Simulation summary

thermal ALD of Cu on Cu(111) from Cu(hfac)(cod), then HCHO, doses: 10 Pa for 2 s then 100 Pa for 10 s, with 5 s purges, cod: 1,5-cyclooctadiene, hfac: hexafluoroacetylacetonate by a mean-field microkinetic model on optB88-vdW//rev-vdW-DF2 (worse than guessing on published processes) (remark: this model missed its lab check; the precursor already loosens a ligand as it lands; the model has no sink for the precursor's carbon, so any that stays limits growth; no growth of Cu; that may be false, as this functional puts deposition too far uphill) => net number of Cu atoms deposited per unit area per cycle at 100 °C 0.051 atoms/nm²